Computed values

1. BaCaSiS4 (P21/m): r²SCAN+rVV10 V/N 24 A^3/atom
2. HfNaKF6 (P-31c): r2SCAN V/N 17 A^3/atom
3. Ga2Cu3Sr (P6/mmm): r2SCAN V/N 17 A^3/atom
4. C2H8N8O6Sr (C2/c): r²SCAN+rVV10 V/N 10 A^3/atom